DFT results

compound; case; method; newly formed Si–C bond distance in the final state [Å]; newly formed Cl–Si bond distance in the final state [Å]
otherwise hydrogen-terminated 4H-SiC(112̄0) surface; "reaction SiCl3CH3(g) → SiCl2CH3* + Cl* (dissociative adsorption; SiCl2CH3 goes to the C atom and Cl to the Si atom) at two bonded surface atoms (bare Si and bare C), cell area 1.07 nm²"; r²SCAN+rVV10; 1.98; 2.08